Within optPBE-vdW, Fe₄Ga₃Ge in R3 (remark: doubtful: it includes the strain energy of another functional's geometry) is found to have a formation enthalpy of -0.05 eV per atom.

Within r²SCAN, Na₂Li₂IrO₄ in C2/m is found to have a formation enthalpy of -1.56 eV per atom.

GaBNP in C2/m was studied in vdW-DF2, where its formation enthalpy equals -0.37 eV per atom.

Within HSE, Ti₆VCrMn₈ in I4/mmm is found to have a formation enthalpy of 0.65 eV per atom.